Calculated properties

Cu10Fe2Sb4S13 [I-42m, No. 121] by r2SCAN meta-GGA => mean Bader charge (Cu) 0.52 e, mean Bader charge (Fe) 0.92 e, mean Bader charge (Sb) 1.08 e, mean Bader charge (S) -0.87 e
ordered Cs0.5Rb1.5Se [Pmc2_1, No. 26] by r²SCAN+rVV10 => mean Bader charge (Cs) 0.73 e, mean Bader charge (Rb) 0.76 e, mean Bader charge (Se) -1.50 e
Ba7Ga4Ge9 [Fmm2, No. 42] by r2SCAN meta-GGA => mean Bader charge (Ba) 1.22 e, mean Bader charge (Ga) -0.16 e, mean Bader charge (Ge) -0.88 e
LaNi3In2 [P-62m, No. 189] by r2SCAN meta-GGA => mean Bader charge (La) 1.44 e, mean Bader charge (Ni) -0.47 e, mean Bader charge (In) -0.02 e
CsCaPdF6 [Imma, No. 74] by r2SCAN meta-GGA => mean Bader charge (Cs) 0.94 e, mean Bader charge (Ca) 1.71 e, mean Bader charge (Pd) 1.59 e, mean Bader charge (F) -0.71 e
MgGaSn2 [P4/mmm, No. 123] by r2SCAN meta-GGA => mean Bader charge (Mg) 1.45 e, mean Bader charge (Ga) 0.05 e, mean Bader charge (Sn) -0.75 e
VW4Ir5 [P4/mmm] by r2SCAN meta-GGA => mean Bader charge (V) 1.19 e, mean Bader charge (W) 0.91 e, mean Bader charge (Ir) -0.97 e
V2Te3 [R-3c, No. 167] by r2SCAN meta-GGA => mean Bader charge (V) 1.12 e, mean Bader charge (Te) -0.75 e
K2WSe4 [Pnma, No. 62] by r²SCAN+rVV10 => mean Bader charge (K) 0.84 e, mean Bader charge (W) 1.46 e, mean Bader charge (Se) -0.78 e
Sc3Ru2In [P4/mmm, No. 123] by r2SCAN meta-GGA => mean Bader charge (Sc) 1.47 e, mean Bader charge (Ru) -1.72 e, mean Bader charge (In) -0.97 e
Hf2Pd3Zn [P4mm] by r2SCAN meta-GGA => mean Bader charge (Hf) 1.72 e, mean Bader charge (Pd) -1.06 e, mean Bader charge (Zn) -0.24 e
Ta3Mo3N4 [P4mm, No. 99] by r2SCAN meta-GGA => mean Bader charge (Ta) 1.75 e, mean Bader charge (Mo) 0.51 e, mean Bader charge (N) -1.70 e
WRh5 [Cmmm, No. 65] by r2SCAN meta-GGA => mean Bader charge (W) 1.19 e, mean Bader charge (Rh) -0.24 e
RbAg2PSeS3 [Cm, No. 8] by r2SCAN meta-GGA => mean Bader charge (Rb) 0.81 e, mean Bader charge (Ag) 0.42 e, mean Bader charge (P) 1.29 e, mean Bader charge (Se) -0.53 e, mean Bader charge (S) -0.81 e
Sc2Co3Pt [P6_3/mmc, No. 194] by r2SCAN meta-GGA => mean Bader charge (Sc) 1.54 e, mean Bader charge (Co) -0.46 e, mean Bader charge (Pt) -1.69 e
Bi2Ti3(PO4)6 [R3, No. 146] by r2SCAN meta-GGA => mean Bader charge (Bi) 2.11 e, mean Bader charge (Ti) 2.44 e, mean Bader charge (P) 3.89 e, mean Bader charge (O) -1.45 e
Ag4Br5F2 [C2/m] by r²SCAN+rVV10 => mean Bader charge (Ag) 0.75 e, mean Bader charge (Br) -0.31 e, mean Bader charge (F) -0.73 e
Ca3PtSn3 [C2/m, No. 12] by r2SCAN meta-GGA => mean Bader charge (Ca) 1.38 e, mean Bader charge (Pt) -1.59 e, mean Bader charge (Sn) -0.85 e
NASICON-type AgSn2(PO4)3 by r2SCAN meta-GGA => mean Bader charge (Ag) 0.78 e, mean Bader charge (Sn) 2.80 e, mean Bader charge (P) 3.92 e, mean Bader charge (O) -1.51 e
La3Rh4Al7 [C2/m] by r2SCAN meta-GGA => mean Bader charge (La) 1.38 e, mean Bader charge (Rh) -2.74 e, mean Bader charge (Al) 0.97 e
C16H18FN [C2, No. 5] by r²SCAN+rVV10 => mean Bader charge (C) 0.09 e, mean Bader charge (H) 0.03 e, mean Bader charge (N) -1.29 e, mean Bader charge (F) -0.70 e
Ca2YAgAu2In3 [Amm2, No. 38] by r2SCAN meta-GGA => mean Bader charge (Ca) 1.39 e, mean Bader charge (Y) 1.71 e, mean Bader charge (Ag) -0.85 e, mean Bader charge (Au) -1.54 e, mean Bader charge (In) -0.19 e
CuCrVS4 [Imma, No. 74] by r2SCAN meta-GGA => mean Bader charge (Cu) 0.64 e, mean Bader charge (Cr) 1.38 e, mean Bader charge (V) 1.58 e, mean Bader charge (S) -0.90 e
CsPaSb2 [R-3m, No. 166] by r²SCAN+rVV10 => mean Bader charge (Cs) 0.72 e, mean Bader charge (Pa) 1.68 e, mean Bader charge (Sb) -1.20 e